Calculated properties

crystal, case, functional, remark, result
Si dangling bond (backed by three Si) with added H near the interface of SiO2 on Si0.75Ge0.25(001) strained to Si, 0.8 Å into the Si0.75Ge0.25 from interface 2, DFT-r2SCAN, one site in one model; this method missed its lab check, Si-H bond length (charge state 0) 1.481 Å; harmonic Si-H stretch wavenumber (charge state 0) 2235 cm-1; anharmonic Si-H stretch wavenumber (charge state 0) 2171 cm-1; harmonic Si-D stretch wavenumber (charge state 0) 1608 cm-1; anharmonic Si-D stretch wavenumber (charge state 0) 1575 cm-1
H-decorated V_Si near the Si3N4/Si(001) interface, 3.8 Å into the Si from interface 1, DFT-r2SCAN, one site in one model; the passivant doesn't stay bonded at the defect; this method missed its lab check, Si-H bond length (charge state +1) 1.486 Å; harmonic Si-H stretch wavenumber (charge state +1) 2122 cm-1; anharmonic Si-H stretch wavenumber (charge state +1) 2021 cm-1; harmonic Si-D stretch wavenumber (charge state +1) 1527 cm-1; anharmonic Si-D stretch wavenumber (charge state +1) 1474 cm-1